Simulation summary

Formula & Case & Method & Remark & Vertical ionization potential [eV] & Ionization energy (adiabatic) [eV] & EA_vert [eV] \\
\hline
gaseous NbO(NH2) & name: amidooxoniobium & B2GP-PLYP-D3(BJ)//ωB97X-D3(BJ) & not checked against measurements & 6.95 & 6.73 & 0.76 \\